Formula; Symmetry; Case; Method; Result
ZrRh4Ir; Cmmm, #65; -; r²SCAN; "elastic shear modulus 133 GPa; elastic modulus (E) 339 GPa"
FeSc2AlO6; P31m, #157; -; r2SCAN+U; V/N 10.7 Å³ per atom
ZnZrN; P4/nmm, #129; -; r²SCAN; "theoretical density 7.38 g/cm3; energy above the convex hull of competing phases 42 meV atom⁻¹; atomisation energy per atom 5.24 eV atom⁻¹; DOS(E_F) 0.28 per eV per atom"
PbGeI3; P-3m1, #164; -; HSE06 with spin-orbit coupling; "ΔE_g (smallest vertical gap minus band gap, HSE06 with SOC) 0.13 eV; spin–orbit lowering of the HSE06 gap E_g -0.31 eV; HSE06 gap w/o SOC 0.00 eV"
cubic Mn-I boracite (Mn3B7O13I); -; -; r2SCAN+U; "theoretical density 4.09 g/cm3; energy above the convex hull of competing phases -27 meV atom⁻¹"
Ag2MnSe3S; P3m1, #156; -; r2SCAN+rVV10; "maximum atomic magnetic moment μ_max 4.17 Bohr magnetons; spontaneous magnetization 0.00 T; absolute DOS spin polarization at E_F 0.00 %; energetic preference for ferromagnetism over the lowest-lying alternative ordering -14 meV per magnetic atom"
Co2MnO5(OH); Cm, #8; -; r2SCAN+rVV10; "elastic shear modulus 102 GPa; elastic modulus (E) 259 GPa"
Ru2VO4F2; Pc, #7; -; r2SCAN+U; enthalpy of formation -1.86 eV atom⁻¹
TiWO5; P21, #4; -; r2SCAN+rVV10; "theoretical density 6.60 g/cm3; energy above the convex hull of competing phases 23 meV atom⁻¹; atomisation energy per atom 6.70 eV atom⁻¹"
GeAs2S; P-3m1; -; rev-vdW-DF2; magnetic moment 0.00 μ_B/atom
Cu2NiSiO6; R3, #146; start: HSE06; spin-polarised G0W0 from HSE06; energy of the lowest unoccupied d state relative to the CBM (G0W0 on HSE06) 0.00 eV
Zn2GaMoN4; Pmn21, #31; (110) slab; r²SCAN; surface energy per unit area 0.93 J m⁻²